Computed values

Crystal	Symmetry	System	Method	Remark	Net spin on the atom (in its Voronoi cell) [electrons]
ordered Hf$_{0.5}$Zr$_{0.5}$O$_2$	Pc, no. 7	chromium-for-hafnium substitution, polar orthorhombic phase, Hf and Zr in alternate (001) planes, charge -2, spin 2, about C1 symmetry, nucleus: O with 2 Zr at 2.06 to 2.18 Å and 1 Hf at 2.11 Å, 2.5 Å from the atom with the most spin	r²SCAN on HSE06 geometries	-	0.040
α-germanium	-	substitutional copper dopant, at the measured lattice, charge 0, spin 1/2, about Cs symmetry, nucleus: Ge with 1 Cu at 2.36 Å and 3 Ge at 2.43 to 2.48 Å, 2.36 Å from the atom with the most spin, mean of 2 alike	PBEsol on HSE06 geometries	probably depends on the cell's size; sensitive to the k-mesh	0.079